Calculated properties

* In$_6$P$_2$AsSb$_3$ (space group Pmm2), neutral vacancy on the Sb sublattice (V$_\text{Sb}$) (site 3 of 3), 24-atom cell, from the pure elements: MACE-MPA-0 (machine-learned potential) formation energy E$_f$ 1.56 eV
* 2H-CuGaO2 (space group P63/mmc), neutral Ga-on-Cu antisite, 32-atom cell, from the pure elements: LDA (remark: doubtful: it includes the strain energy of another functional's geometry) formation energy E$_f$ -0.09 eV
* Mg$_2$Ti$_3$AlS$_8$ (space group R$\bar{3}$m), neutral vacancy on the Ti sublattice (V$_\text{Ti}$), 28-atom cell, from the pure elements: TM (remark: doubtful: it includes the strain energy of another functional's geometry) formation energy E$_f$ 3.77 eV
* AlPSSe$_3$ (space group P1), neutral vacancy on the S sublattice (V$_\text{S}$), 36-atom cell, from the pure elements: PBEsol formation energy E$_f$ 1.58 eV